Calculated properties

K3UBr6 in P21/c was studied in r2SCAN+U, where its theoretical direct band gap equals 2.65 eV and its theoretical band gap including spin-orbit coupling equals 2.43 eV. Within DFT-HSE06, beta-CsSnI₃ is found to have a theoretical direct band gap of 0.71 eV, a theoretical band gap including spin-orbit coupling of 0.46 eV and a theoretical lowest direct bandgap including spin-orbit interaction of 0.46 eV. Tl₂ZnPdF₆ in P4/mmm, #123 was studied in DFT-HSE06, where its theoretical direct band gap equals 3.66 eV. Rb₂SrGeCl₆ in P2₁/c, #14 was studied in DFT-HSE06, where its theoretical direct band gap equals 4.84 eV and its theoretical band gap including spin-orbit coupling equals 4.75 eV. Li₂CuPtO₄ in P2/m, #10 was studied in DFT-HSE06, where its theoretical direct band gap equals 3.26 eV and its theoretical band gap including spin-orbit coupling equals 3.10 eV. Within DFT-HSE06, Na2CaOsO6 in P21/c is found to have a theoretical direct band gap of 2.32 eV, a theoretical band gap including spin-orbit coupling of 2.15 eV and a theoretical lowest direct bandgap including spin-orbit interaction of 2.24 eV. Within DFT-r2SCAN, K₅LiGe₂O₇ in P2₁/c, #14 is found to have a theoretical direct band gap of 3.98 eV. Within DFT-HSE06, CuNb2O6 in Pbcn is found to have a theoretical direct band gap of 3.92 eV.